Simulation summary

With HSE, we obtain for Si2O3 (P-62c) a calculated minimum direct energy gap of 5.67 eV. With r²SCAN, we obtain for Sn2TiGeO6 (R3m) a V/N of 12.0 Å³ per atom. With the Bethe-Salpeter equation (on r2SCAN's bands), we obtain for olivine-type Mg2GeS4 (gap: G0W0) a Bethe-Salpeter binding energy E_b of the first singlet exciton of 0.412 eV, a first bright exciton energy above S_1 of 301 meV, a splitting between the lowest singlet and the first non-dark singlet of 205 meV and a singlet–triplet exchange splitting of the lowest exciton of 182.9 meV. With r²SCAN, we obtain for BaB3N3F2 (P-3) a calculated density of 3.50 g cm⁻³, an energy above the convex hull of competing phases of 35 meV per atom and a cohesive energy (E_coh) of 6.34 eV per atom.